Simulation summary

AlCdAgTe3 in Cm, Fe_Al center
functional: r²SCAN+rVV10 with HSE06 band edges
zero phonon line (electron capture at charge 0): 0.84 eV
relaxation energy (electron capture at charge 0): 0.12 eV
emission peak if radiative (electron capture at charge 0): 0.73 eV
emission width at 300 K (electron capture at charge 0): 0.18 eV

SrGeTeO6 in P312, Cr_Te center
functional: r²SCAN with HSE06 band edges
remark: further charges may be stable
unpaired electrons (charge +1): 1
unpaired electrons (charge 0): 0.00
unpaired electrons (charge -1): 1
unpaired electrons (charge -2): 2